Within HSE06, Au on the Zn site (Au_{Zn}) in tetragonal Ba1 La2 O5 Zn1 (I4/mcm, tetragonal) (substitution level 1/4) (remark: doubtful: it includes the strain energy of another functional's geometry) is found to have a substitutional energy of 4.5 eV.